DFT results

Compound  Case  Functional  Remark  Result
amorphous InGaZnO₄ surface with an OH density of 6.9 nm⁻²  reaction O-Hf(NEtMe)3* + H2O → O-Hf(NEtMe)2(OH)* + HNEtMe (co-reactant's ligand exchange; following O-H* + Hf(NEtMe)4 → O-Hf(NEtMe)3* + HNEtMe; the grafted Hf is bonded to two O of the surface), 1.16 nm² simulation cell  r2SCAN+rVV10  this method missed its lab check on barriers; one patch of a glass that a learned potential made; the reference surface relaxed to a lower form  energy barrier measured from the adsorbed state 0.54 eV; ETS relative to separated reactants -0.41 eV; reverse barrier from the adsorbed products 0.88 eV; max(Ej − Ei) over all states i and later states j of the reaction path, including the desorbed state 1.00 eV
otherwise H-covered Si(001) with a (2×1) reconstruction  reaction PHC(CH3)3* → PH2* + CH2C(CH3)2(g) (β-hydride elimination; the group's β H atom goes to the P atom that bore the alkyl) at the two atoms of one dimer (Si-PHC(CH3)3 and Si-H), 2.36 nm² simulation cell  rev-vdW-DF2//r2SCAN+rVV10  not checked against measurements; a lower path may exist; a structure isn't fully relaxed  activation barrier 2.30 eV; reverse barrier from the adsorbed products 1.50 eV
InMe3 adsorbed on GaAs(100)-(2×2), ending in As-S pairs  undissociated, 0.78 molecules/nm²  r2SCAN+rVV10  at best metastable, as a reacted form is lower in r2SCAN+rVV10  Bader net charge on the adsorbed molecule or its fragments -0.08 e; vacuum-level change caused by the adsorbate 0.06 eV
bare Ir(111)  ordered monolayer of the thiol C12H23F3S (R-SH → RS* + ½ H2, R = 12,12,12-trifluorododecyl), 3.14 molecules per nm², 1 per cell  BEEF-vdW on rev-vdW-DF2 geometries  this kind of calculation missed its lab check; such changes were mostly too negative  Φ_coated − Φ_uncoated -0.53 eV